First-principles data

## CdSn2O3 [C2/m]
r²SCAN results
mean electron mass: 0.44 electron masses

## NbW2ReS8 [Pmm2], -0.8% uniaxial strain along [001]
GGA-PBEsol results
mean electron mass: 0.67 electron masses

## Zn4STe2Se [Pmm2]
mBJ results
mean electron mass: 0.22 electron masses

## AlInGa2S6 [R3], ε_biax = +2.4% in the (0001) plane, all other strains zero
GGA-PBEsol results
mean electron mass: 0.08 electron masses

## BaSrZr2O6 [Amm2], (100)-plane biaxial strain: +1.5%
GGA-PBEsol results
mean electron mass: 0.62 electron masses

## SeS2 [C2], at 2 GPa
revPBE+D3(BJ) results
remark: doubtful
mean electron mass: 0.25 electron masses

## Rb2FBr [P4/mbm], -1% [100] uniaxial strain
GGA-PBE results
mean electron mass: 0.41 electron masses

## polar orthorhombic zirconium dioxide, -1.6% [001] uniaxial strain
r²SCAN+rVV10 results
remark: doubtful
mean electron mass: 1.31 electron masses

## wurtzite aluminum nitride [P63mc], shear strain of +1.2% between the [0001] and [11-20] directions
GGA-PBEsol results
mean electron mass: 0.36 electron masses

## MgSnZn2O4 [P-42m], at 12 GPa
rev-vdW-DF2 results
mean electron mass: 0.40 electron masses

## BiSeI (bismuth selenoiodide) [Pnma]
r²SCAN+D3(BJ) results
mean electron mass: 0.31 electron masses

## chalcopyrite cadmium silicon arsenide
GGA-PBEsol results
mean electron mass: 0.05 electron masses